DFT results

[PBE0-D3(BJ)] gas-phase reaction InH3(PMe3) → InH3 + PMe3: R(In-P_LG) in the reactant, LG = leaving group = 2.665 Å, total Wiberg-Mayer bond index to the leaving ligand = 0.61, compliance-based force constant of the bond that breaks = 65 N/m, QTAIM charge of the leaving ligand in the reactant = 0.19 e, vertical electronic dissociation energy (unrelaxed fragments) = 117 kJ/mol